{"compound": "IrGe(110)", "space_group": "#62", "system": "4.5 Å thick film", "method": "HSE03", "workfunction [eV]": 4.84}
{"compound": "Co2Cu5", "space_group": "C2/m", "system": "(100) surface, 4.1 Å film", "method": "PBEsol", "workfunction [eV]": 4.76}
{"compound": "Sn6CuAu3Ni2(11-20)", "space_group": "#162", "system": "10.7 Å thick film", "method": "HSE12", "workfunction [eV]": 4.48}
{"compound": "CuPdZrMg(110)", "space_group": "#216", "system": "13.6 Å thick film", "method": "mBEEF", "workfunction [eV]": 3.82}
{"compound": "Zr2NaAsTe2(11-20)", "space_group": "#166", "system": "5.9 Å thick film", "method": "r2SCAN", "workfunction [eV]": 4.02}
{"compound": "ZnAgPtSc", "system": "(110) film, roughly 9 angstroms thick", "method": "PBEsol", "workfunction [eV]": 4.18}
{"compound": "YRh2GaSi", "space_group": "P4/nmm", "system": "(100) surface, 6.1 Å film", "method": "PBEsol", "workfunction [eV]": 4.21}
{"compound": "Al5TaTi4(110)", "space_group": "#123", "system": "5.9 Å thick film", "method": "HISS", "workfunction [eV]": 4.23}
{"compound": "SrPd2Al", "space_group": "Pmmn", "system": "(100) surface, 8.6 Å film", "method": "r2SCAN", "workfunction [eV]": 3.45}
{"compound": "InZrSc2(100)", "space_group": "#119", "system": "6.5 Å thick film", "method": "r2SCAN", "workfunction [eV]": 3.53}
{"compound": "HfScN2(11-20)", "space_group": "#166", "system": "7.9 Å thick film", "method": "HSE12s", "workfunction [eV]": 2.61}
{"compound": "Co2MgB2(100)", "space_group": "#139", "system": "6.9 Å thick film", "method": "AM05", "workfunction [eV]": 4.06}